formula & space group & case & theory & remark & result \\
\hline
face-centered cubic molybdenum & - & - & PBE+SOC & - & N(E) within ~0.2 eV of E$_{F}$ 1.308 states/eV per atom; ⟨v$_{F}$⟩ 5.246 10⁵ m/s; E − E$_{bcc}$ 425.0 meV/atom \\
KScCd$_{2}$F$_{8}$ & Cm & -1.5% uniaxial strain along [010] & MACE-MPA-0 (machine-learned potential) & - & strain-induced change in total energy 0.969 meV/atom; longitudinal stress in uniaxial tension (+) or compression (−) -1.073 GPa \\
Na$_{2}$CdGe & F$\bar{4}$3m & - & LDA & doubtful & lowest optical phonon frequency at Γ (imaginary shown as negative) 114.2 cm-1 \\
PdPtTe$_{2}$ & P$\bar{3}$m1 & - & PBEsol & - & formation energy -0.31 eV per atom \\
Na$_{2}$MnO$_{2}$F & C2/m & - & PBE+U & - & atomic volume 11.7 Å³/atom \\
La$_{2}$Au$_{4}$GaSb & R$\bar{3}$m & - & PBEsol & - & formation energy -0.67 eV per atom \\
AlB$_{2}$P$_{3}$ & P$\bar{3}$m1 & - & PBE+D3 & - & calculated band gap 0.00 eV \\
SrCeO$_{3}$ (strontium cerium oxide) & P3m1 & -4.5% biaxial strain in the (0001) plane, other dimensions held & PW91 & - & calculated band gap 2.11 eV \\
CoAgCu4 & R-3m & - & WC & - & magnetization M 0.27 μ_B/atom \\
ordered AlP$_{0.5}$Sb$_{0.5}$ & R3m & - & PBE & - & directionally averaged hole effective mass (harmonic mean) 0.220 m₀ \\
S & C2/m & at 4.5 GPa & LAK & doubtful: it includes the strain energy of another functional's geometry & enthalpy difference with respect to the P3221 structure 592.1 meV/atom \\
GaAlBN$_{3}$ & P3m1 & at 3 GPa & PBE & - & directionally averaged hole effective mass (harmonic mean) 0.676 m₀ \\